Simulation summary

Within r2SCAN+rVV10, the scandium(0001)–lanthanum phosphate (010) interface (remark: this method failed its lab check) is found to have an ideal work of separation of 1.04 J/m2, a work of adhesion (limited to the metal's work of cohesion) of 1.04 J/m2 and a contact angle of 108 deg.

a gallium arsenide (110)/zinc silicon arsenide (110) junction was studied in r2SCAN+rVV10, where its work of separation W_sep equals 1.73 J/m2, its shortest interatomic distance across the interface equals 2.38 angstrom and its interface dipole energy equals -0.07 eV.

Within r2SCAN+rVV10, a Ba3W2O9(11-23)/scandium disilicate (110) junction is found to have an ideal work of separation of 1.03 J/m2, a shortest interatomic distance across the interface of 1.98 angstrom and an interface dipole potential of -0.81 eV.

a bismuth trifluoride (100)/lead sulfide (111) junction was studied in r2SCAN+rVV10, where its ideal work of separation equals 0.78 J/m2, its shortest interatomic distance across the interface equals 2.47 angstrom and its interface dipole potential equals 0.86 eV.

Within r2SCAN+rVV10, a lead telluride (110)/strontium titanate (110) junction is found to have an ideal work of separation of 0.72 J/m2, a shortest interatomic distance across the interface of 2.33 angstrom and an interface dipole potential of 0.36 eV.

Within r2SCAN+rVV10, Mo(110) on Li3PO4(010) (lithiophosphate structure) (remark: this method failed a lab check: a work of adhesion's change between two substrates) is found to have an ideal work of separation of 0.73 J/m2, a work of adhesion (limited to the metal's work of cohesion) of 0.73 J/m2 and a contact angle of 142 deg.

Within r2SCAN+rVV10, an yttrium oxyfluoride (0001)/indium vanadate (010) junction is found to have an ideal work of separation of 0.92 J/m2, a shortest interatomic distance across the interface of 2.02 angstrom and an interface dipole potential of -1.03 eV.

a V3B2(100)/lithium(110) junction was studied in r2SCAN+rVV10, where its ideal work of separation equals 2.38 J/m2, its shortest interatomic distance across the interface equals 2.29 angstrom and its work function difference (film minus the substrate) equals 1.42 eV.